Calculated properties

cassiterite (tin dioxide), averaged over directions
functional: PBEsol (partly with r2SCAN force constants) + Boltzmann transport (3- and 4-phonon scattering)
remark: not checked against measurements
phonon thermal conductivity of the isotopically pure crystal at 300 K: 40.2 W/(m K)

amorphous oxide with a metal composition of In:Ga:Zn = 10:1:1, Zn atom (bonded to 4 O; 2.57 Å from the defect) at interstitial H (charge -1; as a hydroxyl; nearest metals In at 2.6 Å, Zn at 2.6 Å, In at 2.7 Å, In at 2.8 Å and Zn at 2.9 Å)
functional: HSE06 on r2SCAN geometries
remark: such values missed their lab check; a learned potential made the glass; it may ionize in a larger cell; metals trap two of the electrons, and in HSE06 such forms are almost never as stable as charge +1
C_Q(⁶⁷Zn): -18.7 MHz

wurtzite zinc oxide (P6$_3$mc), substitutional ruthenium on the zinc site ($\mathrm{Ru_{Zn}}$), charge +3, spin 1/2, about Cs symmetry, nucleus: O with 1 Ru at 2.01 Å and 3 Zn at 2.06 to 2.08 Å, 2.01 Å from the atom with the most spin
functional: r2SCAN on HSE06 geometries
oxygen-17 quadrupole coupling constant (QCC): -3.55 MHz
atomic spin population (Voronoi partitioning): 0.055 electrons

neutral O atom interacting with a second neutral O atom in vacuum, lowest electronic state found, the interaction energy over the bare nuclei's repulsion
functional: scalar-relativistic r2SCAN
remark: not checked against measurements; the basis may hold a barely bound electron too tightly
screening function at an interatomic distance of 0.7 Å: 0.0276

one Hf atom on free-standing pristine monolayer 1T-PtS2
functional: rev-vdW-DF2 on r2SCAN+rVV10 geometries
remark: not checked against measurements; a trap on the path costs more to leave
ΔE‡ for passage through the sheet, relative to the landing site: 0.37 eV

CH3CHCHC adsorbed on Si-terminated tetragonal WSi2(112)
functional: rev-vdW-DF2
remark: this method missed its lab check
ΔE$_f$ [CH$_4$(g)/H$_2$(g) reference]: 3.05 eV

the gas-phase dissociative ionization e⁻ + HNSi → NH + Si⁺ + 2 e⁻, parent molecule: iminosilylene
functional: r2SCAN-D4//ωB97X-D3(BJ)
remark: not checked against measurements
0 K thermochemical limit for the reaction: 14.60 eV

gas-phase reaction La(SiH3)3 → La(SiH3)2 + SiH3
functional: CCSD(T)//PBE0-D3(BJ)
remark: not checked against measurements
bond dissociation enthalpy at 298 K: 225.8 kJ/mol

SiBr(CH$_3$)$_3$(ads) → SiBr(CH$_3$)$_2$(ads) + CH$_3$(ads) on Mo(110)
functional: optB88-vdW//rev-vdW-DF2
remark: not checked against measurements
reaction energy at infinite separation of the adsorbed species: 0.84 eV

silicon-doped InAs (F-43m) with a dopant concentration of 6.6×10²⁰ atoms/cm³ (3.7% of the arsenic replaced), periodic array of neutral dopants, at the undoped r2SCAN+rVV10 lattice, no spin-orbit coupling
functional: r²SCAN
remark: not checked against measurements
penetration of the Fermi level into the valence band of the impurity-free host with as many holes in a uniform negative background: 0.203 eV

ZrN (zirconium nitride) (Fm$\bar{3}$m), in shear on (111) along [11-2], other stresses relaxed
functional: r²SCAN
remark: past the first instability in r2SCAN
length of the most stretched Zr–N bond at 49% shear strain: 2.744 Å
length of the most stretched Zr–N bond at 52.5% shear strain: 2.796 Å

atomic Al adsorbed on an L1_2 Al$_3$Sc(211) slab ending in a mixed Al–Sc layer, ideal cut, lowest-energy termination
functional: RPBE + transition-state theory with r2SCAN vibrations
remark: the same calculation in r2SCAN missed its lab check on pure metals' adatoms
log10 D of the defect itself, not weighted by its concentration, in cm²/s at 300 °C across [01$\bar{1}$]: -12.1
log10(δD_s / cm³ s⁻¹) at 100 °C across [01$\bar{1}$], stoichiometric crystal: -29.0
log10(δD_s / cm³ s⁻¹) at 300 °C across [01$\bar{1}$], stoichiometric crystal: -21.9
log10(δD_s / cm³ s⁻¹) at 400 °C across [01$\bar{1}$], stoichiometric crystal: -19.9